First-principles data

When Ca-doped tetragonal (P42/nmc) ZrO$_{2}$ with Ca on 3.12% of cation sites and compensating vacancies on 1.56% of O sites (coherent with the (111) plane of the polar phase at -1% biaxial strain, in its own most stable orientation, one SQS supercell (Zr$_{31}$CaO$_{63}$)) is calculated with GGA-PBEsol (remark: not checked against measurements), the mean optical permittivity is 5.51.
When monoclinic (P21/c) ZrO2 with Ga on 3.12% of the cation sites, Sc on 3.12% of the cation sites and compensating vacancies on 1.56% of the O sites (stress-free, one quasi-random Zr30GaScO63 cell) is calculated with r²SCAN (remark: not checked against measurements), the mean optical permittivity is 4.81.
When (Gd,Ti):HfO$_{2}$, tetragonal P42/nmc, 6.25% Gd plus 3.12% Ti cation-site substitution with compensating vacancies on 1.56% of O sites (unstressed, disorder represented by a single Hf$_{29}$Gd$_{2}$TiO$_{63}$ quasirandom cell) is calculated with GGA-PBEsol (remark: not checked against measurements), the mean optical permittivity is 5.16.
We ran r²SCAN on monoclinic (P21/c) ZrO2 with Te on 12.5% of the cation sites (stress-free, one quasi-random Zr28Te4O64 cell) (remark: not checked against measurements) and found that its mean optical permittivity is 5.08.
We ran LDA on tetragonal P42/nmc HfO$_{2}$ with Ce substituting 12.5% of the cations (coherent with the (111) plane of the polar phase at 0% biaxial strain, in its own most stable orientation, one SQS supercell (Hf$_{28}$Ce$_{4}$O$_{64}$)) (remark: not checked against measurements; the tetragonal cell is distorted, and is tetragonal only on average) and found that its mean optical permittivity is 5.57.
When tetragonal P42/nmc HfO$_{2}$ with Sn substituting 12.5% of the cations (unstressed, disorder represented by a single Hf$_{28}$Sn$_{4}$O$_{64}$ quasirandom cell) is calculated with LDA (remark: not checked against measurements; the tetragonal cell is distorted, and is tetragonal only on average), the mean optical permittivity is 5.13.
We ran LDA on Hf$_{0.5}$Zr$_{0.5}$O$_{2}$ (polar orthorhombic, No. 29) doped with Gd on 6.25% of cation sites and F on 3.12% of anion sites (unstressed, disorder represented by a single Hf$_{15}$Zr$_{15}$Gd$_{2}$O$_{62}$F$_{2}$ quasirandom cell) (remark: not checked against measurements) and found that its mean optical permittivity is 5.21.
We ran r²SCAN on (Sc, W) co-doped monoclinic Hf$_{0.5}$Zr$_{0.5}$O$_{2}$ (P21/c) with 6.25% Sc and 3.12% W on the cation sites (unstressed, disorder represented by a single Zr$_{15}$Hf$_{14}$Sc$_{2}$WO$_{64}$ quasirandom cell) (remark: not checked against measurements) and found that its mean optical permittivity is 4.77.
When tetragonal (P42/nmc) ZrO2 with Si on 6.25% of the cation sites (clamped to the polar phase's (111) plane at -2% biaxial strain, in its own lowest orientation, one quasi-random Zr30Si2O64 cell) is calculated with r²SCAN (remark: not checked against measurements; the tetragonal cell is distorted, and is tetragonal only on average), the mean optical permittivity is 4.93.
We ran r²SCAN on Gd-doped tetragonal (P42/nmc) HfO$_{2}$ with Gd on 6.25% of cation sites and compensating vacancies on 1.56% of O sites (coherent with the (111) plane of the polar phase at +1% biaxial strain, in its own most stable orientation, one SQS supercell (Hf$_{30}$Gd$_{2}$O$_{63}$)) (remark: not checked against measurements; the tetragonal cell is distorted, and is tetragonal only on average) and found that its mean optical permittivity is 4.65.
We ran r2SCAN+rVV10 on 12.5 cat.% Mo-doped tetragonal ZrO$_{2}$ (P42/nmc) with compensating vacancies on 6.25% of cation sites (unstressed, disorder represented by a single Zr$_{26}$Mo$_{4}$O$_{64}$ quasirandom cell) (remark: not checked against measurements; the tetragonal cell is distorted, and is tetragonal only on average) and found that its mean optical permittivity is 5.20.
We ran r²SCAN on monoclinic (P21/c) ZrO2 with Sc on 3.12% of the cation sites and Nb on 3.12% of the cation sites (stress-free, one quasi-random Zr30ScNbO64 cell) (remark: not checked against measurements) and found that its mean optical permittivity is 4.89.
When Sm-substituted polar orthorhombic Hf$_{0.5}$Zr$_{0.5}$O$_{2}$ with Sm on 18.8% of cation sites and 4.69% of the O sites vacant to compensate it (unstressed, disorder represented by a single Hf$_{13}$Zr$_{13}$Sm$_{6}$O$_{61}$ quasirandom cell) is calculated with r2SCAN+rVV10 (remark: not checked against measurements; the polar phase is strongly distorted; a more distorted form of the stress-free polar phase is lower), the mean optical permittivity is 4.72.
We ran GGA-PBEsol on ZrO$_{2}$ (polar orthorhombic, No. 29) doped with Sc on 3.12% of cation sites and Cl on 1.56% of anion sites (unstressed, disorder represented by a single Zr$_{31}$ScO$_{63}$Cl quasirandom cell) (remark: not checked against measurements) and found that its mean optical permittivity is 5.54.
When HfO$_{2}$ (polar orthorhombic, No. 29) doped with Al on 6.25% of cation sites and F on 3.12% of anion sites (unstressed, disorder represented by a single Hf$_{30}$Al$_{2}$O$_{62}$F$_{2}$ quasirandom cell) is calculated with GGA-PBEsol (remark: not checked against measurements), the mean optical permittivity is 4.97.
When Gd-doped tetragonal (P42/nmc) Hf$_{0.5}$Zr$_{0.5}$O$_{2}$ with Gd on 6.25% of cation sites and compensating vacancies on 1.56% of O sites (coherent with the (111) plane of the polar phase at +1% biaxial strain, in its own most stable orientation, one SQS supercell (Hf$_{15}$Zr$_{15}$Gd$_{2}$O$_{63}$)) is calculated with r2SCAN+rVV10 (remark: not checked against measurements; the tetragonal cell is distorted, and is tetragonal only on average), the mean optical permittivity is 4.84.
When tetragonal (P42/nmc) Hf0.5Zr0.5O2 with Al on 3.12% of the cation sites, Y on 3.12% of the cation sites and compensating vacancies on 1.56% of the O sites (stress-free, one quasi-random Hf15Zr15AlYO63 cell) is calculated with GGA-PBEsol (remark: not checked against measurements; the tetragonal cell is distorted, and is tetragonal only on average), the mean optical permittivity is 5.25.
When (La,Ce):Hf$_{0.5}$Zr$_{0.5}$O$_{2}$, tetragonal P42/nmc, 12.5% La plus 6.25% Ce cation-site substitution with compensating vacancies on 3.12% of O sites (unstressed, disorder represented by a single Hf$_{13}$Zr$_{13}$La$_{4}$Ce$_{2}$O$_{62}$ quasirandom cell) is calculated with LDA (remark: not checked against measurements; the tetragonal cell is distorted, and is tetragonal only on average), the mean optical permittivity is 5.46.
We ran r²SCAN on polar orthorhombic (Pca21) Hf0.5Zr0.5O2 with W on 6.25% of the cation sites and compensating vacancies on 3.12% of the cation sites (stress-free, one quasi-random Zr15Hf14W2O64 cell) (remark: not checked against measurements) and found that its mean optical permittivity is 4.96.
When La-doped tetragonal (P42/nmc) ZrO$_{2}$ with La on 6.25% of cation sites and compensating vacancies on 1.56% of O sites (unstressed, disorder represented by a single Zr$_{30}$La$_{2}$O$_{63}$ quasirandom cell) is calculated with GGA-PBEsol (remark: not checked against measurements), the mean optical permittivity is 5.52.
We ran GGA-PBEsol on polar orthorhombic (Pca21) ZrO2 with Sb on 12.5% of the cation sites and compensating vacancies on 3.12% of the O sites (stress-free, one quasi-random Zr28Sb4O62 cell) (remark: not checked against measurements) and found that its mean optical permittivity is 5.75.
When tetragonal (P42/nmc) ZrO2 with Sn on 3.12% of the cation sites (stress-free, one quasi-random Zr31SnO64 cell) is calculated with r2SCAN+rVV10 (remark: not checked against measurements), the mean optical permittivity is 5.09.
When Gd-doped tetragonal (P42/nmc) Hf$_{0.5}$Zr$_{0.5}$O$_{2}$ with Gd on 6.25% of cation sites and compensating vacancies on 1.56% of O sites (unstressed, disorder represented by a single Hf$_{15}$Zr$_{15}$Gd$_{2}$O$_{63}$ quasirandom cell) is calculated with GGA-PBEsol (remark: not checked against measurements; the cell is held, and may deform if free), the mean optical permittivity is 5.31.
When tetragonal (P42/nmc) Hf0.5Zr0.5O2 with Si on 3.12% of the cation sites and uncompensated vacancies on 3.12% of the O sites (stress-free, one quasi-random Zr16Hf15SiO62 cell) is calculated with r²SCAN (remark: not checked against measurements; the tetragonal cell is distorted, and is tetragonal only on average), the mean optical permittivity is 5.27.
When P21/c Hf$_{0.5}$Zr$_{0.5}$O$_{2}$ with 18.8% of the cations replaced by Dy, charge-balanced by O vacancies at 4.69% site concentration (unstressed, disorder represented by a single Hf$_{13}$Zr$_{13}$Dy$_{6}$O$_{61}$ quasirandom cell) is calculated with r2SCAN+rVV10 (remark: not checked against measurements), the mean optical permittivity is 4.53.
When tetragonal (P42/nmc) Hf0.5Zr0.5O2 with Sr on 3.12% of the cation sites and compensating vacancies on 1.56% of the O sites (clamped to the polar phase's (001) plane at -1% biaxial strain, in its own lowest orientation, one quasi-random Zr16Hf15SrO63 cell) is calculated with r2SCAN+rVV10 (remark: not checked against measurements), the mean optical permittivity is 4.88.
We ran GGA-PBEsol on Bi-doped tetragonal (P42/nmc) ZrO$_{2}$ with Bi on 12.5% of cation sites and compensating vacancies on 3.12% of O sites (unstressed, disorder represented by a single Zr$_{28}$Bi$_{4}$O$_{62}$ quasirandom cell) (remark: not checked against measurements; the tetragonal cell is distorted, and is tetragonal only on average) and found that its mean optical permittivity is 5.79.
We ran HSE06 on monoclinic (P21/c) ZrO2 with Y on 6.25% of the cation sites, Ce on 3.12% of the cation sites and compensating vacancies on 1.56% of the O sites (stress-free, one quasi-random Zr29Y2CeO63 cell) (remark: not checked against measurements) and found that its mean optical permittivity is 4.48.
When Lu-substituted polar orthorhombic HfO$_{2}$ with Lu on 6.25% of cation sites and 1.56% of the O sites vacant to compensate it (unstressed, disorder represented by a single Hf$_{30}$Lu$_{2}$O$_{63}$ quasirandom cell) is calculated with r2SCAN+rVV10 (remark: not checked against measurements), the mean optical permittivity is 4.67.
When tetragonal (P42/nmc) HfO2 with Sn on 6.25% of the cation sites and uncompensated vacancies on 1.56% of the O sites (stress-free, one quasi-random Hf30Sn2O63 cell) is calculated with r2SCAN+rVV10 (remark: not checked against measurements; the tetragonal cell is distorted, and is tetragonal only on average), the mean optical permittivity is 4.80.
When ZrO$_{2}$ (polar orthorhombic, No. 29) doped with Mg and W on 3.12% and 3.12% of the cation sites respectively (unstressed, disorder represented by a single Zr$_{30}$MgWO$_{64}$ quasirandom cell) is calculated with r2SCAN+rVV10 (remark: not checked against measurements), the mean optical permittivity is 5.08.
We ran GGA-PBEsol on ZrO$_{2}$ (polar orthorhombic, No. 29) doped with Ga and Ta on 6.25% and 6.25% of the cation sites respectively (unstressed, disorder represented by a single Zr$_{28}$Ga$_{2}$Ta$_{2}$O$_{64}$ quasirandom cell) (remark: not checked against measurements) and found that its mean optical permittivity is 5.52.